{"compound": "Sr3B2S6", "space_group": "C2/c, No. 15", "system": "(112) facet", "method": "r²SCAN", "surface energy [J/m2]": 0.4}
{"compound": "AgAu7Al2", "space_group": "I4/mmm", "method": "HSE06", "calculated band gap [eV]": 0.0}
{"compound": "MnCu2Ag", "space_group": "Fm-3m, No. 225", "method": "r²SCAN", "net magnetic moment [μB/atom]": 0.0}
{"compound": "Mn3N", "space_group": "P6322, No. 182", "method": "r²SCAN", "remark": "not an altermagnet", "spin polarisation of a current along its best direction [%]": 0.00, "largest altermagnetic splitting [eV]": 0.00, "mean altermagnetic splitting [eV]": 0.000}
{"compound": "Y2GaP", "space_group": "Cmcm, No. 63", "method": "r²SCAN", "formation energy [eV/atom]": -1.3}
{"compound": "TmTiGe", "space_group": "P4/nmm, No. 129", "method": "r²SCAN", "formation energy [eV/atom]": -0.8}
{"compound": "MgAl2SiN4", "space_group": "Pmn21, No. 31", "system": "(110) facet", "method": "r²SCAN+rVV10", "surface energy [J/m2]": 2.3}
{"compound": "TbFe2Al", "space_group": "P-3m1, No. 164", "system": "(01-11) facet", "method": "r²SCAN", "surface energy [J/m2]": 1.6}